Compound & Method & Remark & Resistance-area product [fΩ m²] & Mean probability of electron backscattering at the interface [%] & Areal Landauer conductance [×10¹⁵ S/m²] \\
\hline
Σ51 (117)[1-10] symmetric tilt grain boundary in fcc Au & r²SCAN + Landauer transport & this method missed its lab check & 0.161 & 12.3 & 0.7679 \\